DFT results

At the r²SCAN level, the silver titanium selenide AgTi₃Se₆ (R-3) shows a bulk modulus K of 45 GPa.
According to r²SCAN, the (211) surface of Ti2Si (I4/mcm) has a workfunction of 4.21 eV.
At the r²SCAN level, intermetallic LiTiPd₆ (110) (P4/mmm) shows a γ_surf of 1.65 J m-2.
According to Boltzmann equation in r²SCAN, calcium-ferrite-type Co₂CaO₄ has a coherence fraction κC/(κP + κC) at room temperature from r2SCAN BTE calculations of 1.52 %, a κph anisotropy ratio (max/min, 300 K, r2SCAN-BTE) of 2.71, a smallest principal value of the lattice thermal conductivity tensor at room temperature from the Boltzmann transport equation with r²SCAN of 18.23 W m-1 K-1, an average frequency-normalised phonon linewidth at room temperature (Boltzmann transport, r2SCAN) of 0.56 % and a r2SCAN direction-averaged lattice thermal conductivity κL at room temperature of 28.91 W m-1 K-1.